Simulation summary

| Crystal | Case | Functional | Remark | Diffusion barrier of interstitial C along [-101] [eV] | Diffusion barrier of interstitial C along [1-21] [eV] |
|---|---|---|---|---|---|
| C transport along the coincidence interface of Cu(111) with TaN(0001) of WC type, N-terminated | periodic interface cell with 4:3 surface cells, 30° between the lattices, TaN strain -0.6% × -0.6% | DFT-PBEsol | the same calculation in r2SCAN missed its lab check; an idealized interface | 1.11 | 1.11 |